| crystal | system | method | remark | result |
|---|---|---|---|---|
| W_Ga-H complex near the a-SiO2/a-InGaZnO4 interface | 0.3 Å deep in a-InGaZnO4, measured from interface 1 | r²SCAN | one site in one model; shallow levels aren't counted; the passivant doesn't stay bonded at the defect; its depth differs with its charge | equilibrium charge state for EF = E_VBM of a-InGaZnO4 4 e; thermodynamically stable charge state for EF at the a-InGaZnO4 CBM 3 e |
| V_O with 2 N substituting for 2 adjacent O, near the amorphous Al2O3/amorphous InGaZnO4 interface | 6.4 Å deep in a-InGaZnO4, measured from interface 1 | TASK | one site in one model; shallow levels aren't counted; includes a wider rearrangement of the stack | equilibrium charge state for EF = E_VBM of a-InGaZnO4 5 e |